With MACE-MPA-0 (machine-learned potential), we obtain for NbVFe6 [P-6m2] (remark: without LO-TO splitting) a highest-frequency Γ mode without LO–TO splitting of 221 cm⁻¹.